1. Sr4Te2SeS [P2/m]: r2SCAN+rVV10 (remark: without LO-TO splitting) highest phonon wavenumber at q = 0 (without LO–TO splitting) 185 cm-1
2. triclinic Ti2(SO4)3 (titanium(III) sulfate) [P-1]: r2SCAN+U largest phonon frequency in the Brillouin zone 1281 cm-1, maximum longitudinal phonon frequency at the Gamma point 1279 cm-1, average phonon frequency 517 cm-1, Debye temperature θD from the average phonon frequency 992 K, maximum phonon gap width Δω_max 324 cm-1, vibrational zero-point energy 96.1 meV atom⁻¹
3. tetragonal TaP (tantalum phosphide) [I41md]: HSE06 + spin-orbit coupling intrinsic electrical conductivity in the a direction divided by the relaxation time at room temperature 24 ×10¹⁸ per Ω m s, intrinsic electrical conductivity in the a direction divided by the relaxation time at 600 K 38 ×10¹⁸ per Ω m s, intrinsic electrical conductivity in the a direction divided by the relaxation time at 900 K 53 ×10¹⁸ per Ω m s, c-axis electrical conductivity per relaxation time σ/τ of the undoped material at room temperature 6.1 ×10¹⁸ per Ω m s, c-axis electrical conductivity per relaxation time σ/τ of the undoped material at 600 K 12 ×10¹⁸ per Ω m s, c-axis electrical conductivity per relaxation time σ/τ of the undoped material at 900 K 18 ×10¹⁸ per Ω m s
4. orthorhombic intermetallic Ta3W [Immm]: PBEsol + spin-orbit coupling Drude plasma energy 6.8 eV, r.m.s. band velocity at the Fermi level 0.57 ×10⁶ m/s, logarithmic average phonon frequency ω_log 15 meV, λ-weighted rms phonon frequency √⟨ω²⟩ 16 meV, EPC constant λ × second moment of the phonon energy ⟨ω²⟩ 140 meV², phonon energy ħω where cumulative λ(ω) reaches λ/2 16 meV
5. Cu2InGaTe4 [I-42m]: r2SCAN + spin-orbit coupling (remark: The undoped crystal's own electrons and holes change the coefficient by 10 μV/K or more up to 10¹⁸ per cm³ at 300 K, up to 10¹⁹ at 600 K and up to 10²⁰ at 900 K, and the second set's often at heavier doping and lower temperature too. Those values, of which some even have their sign reversed, hang on the gap, and on giving electrons and holes the same relaxation time. r2SCAN usually makes a gap too narrow. HSE06 gives these bands a gap of 0.62 eV) Seebeck coefficient along a at zero doping and T = 300 K -153 μV K⁻¹, Seebeck coefficient along a at zero doping and T = 600 K -115 μV K⁻¹, Seebeck coefficient along a at zero doping and T = 900 K -99 μV K⁻¹, undoped thermopower at room temperature with ∇T along c -106 μV K⁻¹, undoped thermopower at 600 K with ∇T along c -75 μV K⁻¹, undoped thermopower at 900 K with ∇T along c -63 μV K⁻¹
6. perovskite SrIrO3: r2SCAN magnitude of the spin contribution to the iridium magnetic moment in the presence of SOC 0.00 Bohr magnetons, total spin mag. moment incl. SO coupling 0.00 μB per formula unit
7. calcite-type InBO3 [R-3c], electrons: HSE06 + spin-orbit coupling Seebeck coefficient at room temperature and a carrier concentration of 1e+18 cm⁻³ -394 μV K⁻¹, Seebeck coefficient at room temperature and a carrier concentration of 1e+19 cm⁻³ -205 μV K⁻¹, Seebeck coefficient at room temperature and a carrier concentration of 1e+20 cm⁻³ -64 μV K⁻¹
8. rhombohedral Al1 Cd1 Sb1 Te1 [R3m], temp. 300 K: r2SCAN+rVV10 phonon frequency below which 50% of the heat is carried for a grain size of 100 nm 57 cm-1, phonon frequency below which 90% of the heat is carried for a grain size of 100 nm 104 cm-1